## C54 TiGe2 (001), 8.7 Å thick layer
DFT (PBEsol) results
work function: 4.0 eV

## LuAl3 (P63/mmc), (0001) surface, 4.6 Å film
BLYP results
work function: 2.9 eV

## orthorhombic Co-Cu-Al compound CoCuAl2 (110) (#67), 8.5 Å thick layer
DFT (PBE) results
work function: 4.7 eV

## NbSe2, P substituting for Se in a sheet, under +0.5% of biaxial strain in its plane, 12.5% P
DFT (LDA) results
work function: 5.3 eV